Q: What does MACE-MPA-0 (machine-learned potential) give for BaAu2AgZn2 [P-3m1, trigonal] (remark: without LO-TO splitting)?
A: The top zone-centre optical mode is 140 1/cm.

Task: estimate the OFR2 result for Ge3Ga3Sb3SeS2 [P31m, trigonal] (+1% uniaxial strain along [11-20]).
Answer: calculated bandgap 0.55 eV